Computed values

In the lab, MnGeO3 (orthopyroxene, Pbca) shows a density of 4.777 g/cm³ (calculated from lattice constants, X-ray diffraction). With r²SCAN+U+rVV10, we obtain for MnGeO3 in C2/c, no. 15 a ρ of 4.94 g/cm³ and an energy above the lowest-energy combination of other phases of 15 meV/atom. Calculations on rubidium lead selenide (Rb2Pb2Se3) in I2_13, no. 199 with r²SCAN+rVV10 yield a ρ of 5.08 g/cm³, an energy above the lowest-energy combination of other phases of 60 meV/atom and an E_coh per atom of 3.17 eV atom⁻¹. Calculations on manganese iron sulfide (Mn5Fe2S8) in I-4m2, no. 119 with r²SCAN+rVV10 yield a ρ of 3.44 g/cm³, an energy above the lowest-energy combination of other phases of 42 meV/atom and an E_coh per atom of 4.33 eV atom⁻¹. With DFT (r2SCAN), we obtain for lithium manganese antimonide (LiMnSb) in P4_222, no. 93 a ρ of 4.55 g/cm³ and an E_coh per atom of 2.92 eV atom⁻¹. Calculations on sodium vanadium tungsten oxide (NaV2WO8) in P2, no. 3 with r²SCAN+U yield a ρ of 5.24 g/cm³. With DFT (r2SCAN), we obtain for lutetium platinum germanide (Lu7Pt4Ge6) in Fmmm, no. 69 a ρ of 11.88 g/cm³, an energy above the lowest-energy combination of other phases of 154 meV/atom, an E_coh per atom of 5.44 eV atom⁻¹ and a N(EF) of 0.30 per eV per atom. Calculations on K2SnSiTe4 in I-42m with r²SCAN+rVV10 yield a ρ of 4.51 g/cm³, an energy above the lowest-energy combination of other phases of 22 meV/atom and an E_coh per atom of 3.15 eV atom⁻¹. Calculations on calcium yttrium sulfide (Ca2Y2S5) in P4/m, no. 83 with r²SCAN+rVV10 yield a ρ of 3.19 g/cm³, an energy above the lowest-energy combination of other phases of 75 meV/atom and an E_coh per atom of 5.54 eV atom⁻¹. With r²SCAN+rVV10, we obtain for manganese palladium arsenide (MnPdAs) in P-62m, no. 189 a ρ of 8.21 g/cm³, an energy above the lowest-energy combination of other phases of 31 meV/atom, an E_coh per atom of 4.09 eV atom⁻¹ and a N(EF) of 0.29 per eV per atom. When Na2O2 (P-62m) is measured, the density is 2.6 g/cm³ (hexagonal). With r²SCAN+rVV10, we obtain for sodium oxide (Na2O2) in P-62m, no. 189 a ρ of 2.71 g/cm³, an energy above the lowest-energy combination of other phases of -83 meV/atom and an E_coh per atom of 3.23 eV atom⁻¹. With DFT (r2SCAN), we obtain for potassium lutetium fluoride (KLu2F7) in Cmmm, no. 65 a ρ of 5.34 g/cm³, an energy above the lowest-energy combination of other phases of 38 meV/atom and an E_coh per atom of 5.65 eV atom⁻¹. Calculations on LiCrF4 in P21/c with DFT (PBE) yield a ρ of 3.36 g/cm³, an energy above the lowest-energy combination of other phases of 7 meV/atom and an E_coh per atom of 4.49 eV atom⁻¹.